Calculated properties

Within rev-vdW-DF2, acac* + CH3CH2OH* → Hacac* + CH3CH2O* on Ru(0001) (Hacac: acetylacetone (enol), acac: acetylacetonate) (remark: not checked against measurements) is found to have a reaction energy for separately adsorbed reactants and products of -0.16 eV.